DFT results

Task: estimate the BEEF-vdW result for the point defect N_C (site 1 of 2) in ordered Ge₀.₅Si₅.₅C [R3m, no. 160] (1/6 substitution).
Answer: mean density of states in a window of roughly ±0.4 eV centred on E_F 0.118 states/eV per atom

Task: estimate the HSE06 result for Pd2AgSn4 [R-3m].
Answer: mean density of states in a window of roughly ±0.4 eV centred on E_F 0.327 states/eV per atom

Q: What does rev-vdW-DF2 give for Ta2NbRu [Fm-3m]?
A: The mean density of states in a window of roughly ±0.4 eV centred on E_F is 0.652 states/eV per atom.

Q: What does PBEsol give for SrMgAgZn [R3m]?
A: The mean density of states in a window of roughly ±0.4 eV centred on E_F is 0.548 states/eV per atom.

Q: What does HSE06 give for Bi substituting for Sn (site 2 of 3) in CaNb6Sn6 [P6/mmm] (1 in 18)?
A: The mean density of states in a window of roughly ±0.4 eV centred on E_F is 0.331 states/eV per atom.

Q: What does SG4 give for the neutral point defect V_W (next to 4 Mo, 2 Ta and 2 W) in Ta-W-Mo compound Ta₄W₃Mo₄ [C2/m, no. 12] (44 atoms/cell)?
A: The mean density of states in a window of roughly ±0.4 eV centred on E_F is 0.648 states/eV per atom.

Task: estimate the r2SCAN+SOC result for Ga substituting for Ge (site 4 of 4) in Sn5Ge7 [P-4m2] (1 in 14).
Answer: mean density of states in a window of roughly ±0.4 eV centred on E_F 0.135 states/eV per atom

Q: What does HSEsol give for the Sr-Mg-Sn compound Sr₂Mg₆Sn₃ [P31m, no. 157]?
A: The mean density of states in a window of roughly ±0.4 eV centred on E_F is 0.271 states/eV per atom.

Q: What does vdW-DF3-opt2 give for a neutral O interstitial in Nb2Rh3Ni3 [Pmmm] (32-atom cell)?
A: The mean density of states in a window of roughly ±0.4 eV centred on E_F is 0.653 states/eV per atom.

Task: estimate the LDA result for a neutral Fe interstitial in Y3Fe2Ge7 [P2/m] (24-atom cell).
Answer: mean density of states in a window of roughly ±0.4 eV centred on E_F 0.618 states/eV per atom, spin polarization near the Fermi level -2.92 %, total spin magnetic moment of the cell 3.002 Bohr magnetons and maximum local spin moment 1.211 Bohr magnetons

Task: estimate the r2SCAN result for Ta15GeCo8 [Imm2] (remark: doubtful: the average over energy may be far from the value at the Fermi level itself, and can even change the other way).
Answer: mean density of states in a window of roughly ±0.4 eV centred on E_F 0.865 states/eV per atom

Task: estimate the r2SCAN+SOC result for the point defect Sb_Pd in delafossite PdCoO₂ [R-3m, no. 166] (1/7 substitution).
Answer: mean density of states in a window of roughly ±0.4 eV centred on E_F 0.261 states/eV per atom

Task: estimate the optPBE-vdW result for the Ta-Sn compound TaSn₂ [Fddd, no. 70].
Answer: mean density of states in a window of roughly ±0.4 eV centred on E_F 0.519 states/eV per atom

Task: estimate the LDA result for the point defect Pt_Au (9-fold site) in Sr-Mg-Au compound Sr₃Mg₄Au₄ [Immm, no. 71] (1/12 substitution).
Answer: mean density of states in a window of roughly ±0.4 eV centred on E_F 0.467 states/eV per atom

Q: What does vdW-DF3-opt1 give for ZrTi2MoGe8 [C222]?
A: The mean density of states in a window of roughly ±0.4 eV centred on E_F is 0.411 states/eV per atom and the alloy formation enthalpy from the F222 parent compounds ZrTiGe₄ and TiMoGe₄ is -7.884 meV atom⁻¹.

Task: estimate the r2SCAN result for a neutral Ta vacancy in HfTaAl4 [F-43m] (24-atom cell).
Answer: mean density of states in a window of roughly ±0.4 eV centred on E_F 0.490 states/eV per atom

Q: What does PBEsol give for the point defect Si_As in CuAsSe [Pnma, no. 62] (1/8 substitution)?
A: The mean density of states in a window of roughly ±0.4 eV centred on E_F is 0.198 states/eV per atom.

Q: What does HSE06 give for the neutral point defect Vac_V (site 3 of 5) in V-Mo-Ir compound V₁₄MoIr [P4/mmm, no. 123] (32 atoms/cell)?
A: The mean density of states in a window of roughly ±0.4 eV centred on E_F is 0.903 states/eV per atom.

Q: What does PBEsol give for the point defect Ni_Rh (site 1 of 2) in Rh-Co compound Rh₃Co₇ [P-6m2, no. 187] (with 16.7% nickel)?
A: The mean density of states in a window of roughly ±0.4 eV centred on E_F is 1.152 states/eV per atom, the spin polarization near the Fermi level is -20.85 %, the total spin magnetic moment of the cell is 27.03 Bohr magnetons and the maximum local spin moment is 1.790 Bohr magnetons.

Task: estimate the PBEsol result for Zr substituting for Nb (12-fold site) in Nb5Se4 [I4/m] (1 in 15).
Answer: mean density of states in a window of roughly ±0.4 eV centred on E_F 0.548 states/eV per atom

Q: What does r2SCAN+SOC give for Ta₉Re₂Si₁₆ (tantalum rhenium silicide) [C2, no. 5] (intermediate defect pair)?
A: The mean density of states in a window of roughly ±0.4 eV centred on E_F is 0.348 states/eV per atom.

Q: What does r2SCAN give for the Au-Ag-Cu compound Au₆Ag₅Cu [Immm, no. 71]?
A: The mean density of states in a window of roughly ±0.4 eV centred on E_F is 0.259 states/eV per atom.

Q: What does optB88-vdW give for the neutral point defect V_Sc in Sc₂WBiO₈ (scandium tungsten bismuth oxide) [Cmmm, no. 65] (24 atoms/cell)?
A: The mean density of states in a window of roughly ±0.4 eV centred on E_F is 0.472 states/eV per atom.

Task: estimate the HSE06 result for the point defect Zr_Nb (14-fold site) in Ta-Nb-W-Mo compound Ta₂Nb₂W₇Mo [P3m1, no. 156] (1/6 substitution).
Answer: mean density of states in a window of roughly ±0.4 eV centred on E_F 0.414 states/eV per atom